In3P2As (P3m1) | HSE06 | calculated E<sub>g</sub>: 1.02 eV
Hf<sub>3</sub>In<sub>2</sub>Al (#123) | rMS-RPBEl | calculated E<sub>g</sub>: 0.00 eV
Ti<sub>4</sub>CuAg (#123), on the lattice of Ti4AuAg | HISS | calculated E<sub>g</sub>: 0.00 eV
RbNaSe (#129) | SCAN | calculated E<sub>g</sub>: 2.55 eV
TaNbSi<sub>3</sub>C<sub>5</sub> (#156), at 6 GPa | HSE06 | calculated E<sub>g</sub>: 0.00 eV
sinoite (Si<sub>2</sub>N<sub>2</sub>O), +1.6% biaxial strain in the (100) plane, other dimensions held | HSE06 | calculated E<sub>g</sub>: 6.36 eV
Ga<sub>3</sub>AlAs<sub>3</sub>N (#25) | HSE06 | calculated E<sub>g</sub>: 0.00 eV
CoNi<sub>5</sub> (#187) | PBEsol+DMFT | calculated E<sub>g</sub>: 0.00 eV
CaBeF<sub>4</sub> (#88) | HSE06 | calculated E<sub>g</sub>: 10.48 eV
L12 CrNi<sub>3</sub> | MS-PBEl | calculated E<sub>g</sub>: 0.00 eV
Cu2ZnSiS4 (Pmn21), +2.25% uniaxial strain along [001] | HSE06 | calculated E<sub>g</sub>: 2.66 eV; vs measured: unstrained Cu2ZnSiS4 (orthorhombic, wurtzite-derived, Pmn21): band gap 3.25 eV
LaYV<sub>2</sub>O<sub>8</sub> (#119) | r2SCAN-L | calculated E<sub>g</sub>: 3.02 eV
Mg3Nb2O8 (C2/m) | HISS | calculated E<sub>g</sub>: 6.93 eV
ScRh<sub>2</sub>NiB (#123) | MS2 | calculated E<sub>g</sub>: 0.00 eV
CdZn<sub>2</sub>Te<sub>3</sub> (#9) | HSE06 | calculated E<sub>g</sub>: 1.96 eV
CuAuAl2S4 (I-4) | WC | calculated E<sub>g</sub>: 1.14 eV
Ti2Pt2SiGe (P-4m2) | GLLB-SC | calculated E<sub>g</sub>: 1.44 eV
Hf<sub>2</sub>TaNb<sub>3</sub>N<sub>6</sub> (#155) | HSE12+SOC | calculated E<sub>g</sub>: 0.00 eV
ZnCdSn<sub>2</sub>O<sub>6</sub> (#146) | HSE06 | calculated E<sub>g</sub>: 2.72 eV
Zn3Mg3Se5Te (P3m1) | evGW@r2SCAN | calculated E<sub>g</sub>: 2.49 eV
CTe<sub>2</sub> (#167) | B3LYP | calculated E<sub>g</sub>: 2.05 eV
LaHS2 (P21/m), -3% uniaxial strain along [100] | rSCAN | calculated E<sub>g</sub>: 2.76 eV
YSc<sub>2</sub>GaN<sub>4</sub> (#6) | LDA | calculated E<sub>g</sub>: 1.69 eV
CdGa (#187), on the lattice of MgGa | HSE06 | calculated E<sub>g</sub>: 0.00 eV
SrAl<sub>2</sub>B<sub>2</sub>O<sub>7</sub> (#155), on the lattice of CaAl2B2O7 | HSE06 | calculated E<sub>g</sub>: 6.60 eV
KNbO3 (P4mm), +1% uniaxial strain along [001] | PBEsol | calculated E<sub>g</sub>: 1.58 eV
TaTiW<sub>2</sub> (#225) | PBEsol+DMFT | calculated E<sub>g</sub>: 0.00 eV
ScTi2InC (P4/mmm) | HSE06 | calculated E<sub>g</sub>: 0.00 eV
CaAg2Ge2 (I4/mmm), +2% uniaxial strain along [110] | OFR2 | calculated E<sub>g</sub>: 0.00 eV
GeF<sub>4</sub> (#217), at 2 GPa | HSE06+D3 | calculated E<sub>g</sub>: 7.92 eV
SiC (#44), +1.6% biaxial strain in the (100) plane | HSE06 | calculated E<sub>g</sub>: 1.34 eV; vs measured: unstrained SiC (4H, P63mc): band gap 3.23 eV (approximate)
Al<sub>4</sub>CN<sub>2</sub>O (#121) | SOGGA | calculated E<sub>g</sub>: 1.76 eV